Calculated properties

* CaCrNiP<sub>2</sub> [I-4m2, No. 119]: r2SCAN interband ε2 (3 eV) 8.2, interband ε2 (5 eV) 8.0
* Sc<sub>3</sub>Ir<sub>2</sub>Ga<sub>9</sub> [Immm, No. 71]: r2SCAN resistivity times mean free path along worst axis 30.8 ×10⁻¹⁶ Ω m²
* ZnCrO<sub>3</sub> [C2/c, No. 15]: r2SCAN+U net moment 0.40 μB/atom
* Mg<sub>6</sub>GaGe<sub>2</sub> [Immm, No. 71]: r2SCAN plasma frequency 3.30 eV, rms Fermi velocity 5.99 ×10⁵ m/s, resistivity times mean free path 28.6 ×10⁻¹⁶ Ω m², lowest plasma frequency 3.12 eV, highest plasma frequency 3.57 eV, resistivity times mean free path along best axis 24.9 ×10⁻¹⁶ Ω m²
* V6CoIr5 [C2/m]: r2SCAN nearest neighbours (V–Co) 2.42 Å, nearest neighbours (V–Ir) 2.49 Å, nearest neighbours (V–V) 2.58 Å
* BaMnFeF<sub>7</sub> [Cc, No. 9]: r2SCAN+U shifted to the HSE06 gap refractive index at long wavelengths 1.58, electronic permittivity 2.51, refractive index at 589 nm 1.61, birefringence at long wavelengths 0.029, birefringence at 589 nm 0.046, Abbe number 25
* Ag<sub>2</sub>SeO<sub>4</sub> [Fddd, No. 70]: r2SCAN elastic constant (C11) 72.0 GPa, elastic constant (C12) 52.6 GPa, elastic constant (C13) 61.0 GPa, elastic constant (C22) 62.1 GPa, elastic constant (C23) 63.3 GPa, elastic constant (C33) 125 GPa
* Ag5PS4Cl2 [Amm2]: r2SCAN mean Bader charge (Ag) 0.51 e, mean Bader charge (P) 1.39 e, mean Bader charge (S) -0.68 e, mean Bader charge (Cl) -0.61 e
* La<sub>3</sub>Ir<sub>3</sub>Zn<sub>2</sub> [Cmcm, No. 63]: r2SCAN field gradient Vzz (Zn) 1.99 ×10²¹ V/m², field gradient's asymmetry (Zn) 0.30, quadrupole coupling size (Zn) 5.88 MHz, highest NQR line (Zn) 1.74 MHz
* CaSn<sub>2</sub>Sb<sub>2</sub> [R-3m, No. 166]: r2SCAN+rVV10 band centre from the Fermi level (filled shells, Sb 5p) -3.10 eV
* V<sub>3</sub>O<sub>4</sub>F<sub>2</sub> [Pmn2<sub>1</sub>, No. 31]: r2SCAN+U elastic constant (C44) 168 GPa, elastic constant (C55) 93.0 GPa, elastic constant (C66) 87.0 GPa
* MnPd<sub>8</sub>Ga<sub>2</sub> [C2/m, No. 12]: r2SCAN largest spin moment within a sphere 4.16 μB